At the binary-encounter-Bethe (BEB) theory on G0W0 levels//ωB97X-D3(BJ) level, gaseous SbH2Et (name: ethyldihydridoantimony) (remark: this method missed its lab check) shows a maximum total ionisation cross section by electron impact of 11.9 Å².